Formula; Method; Mean atomic volume [A^3/atom]
alpha-sodium iridate; DFT-HSE06; 11.2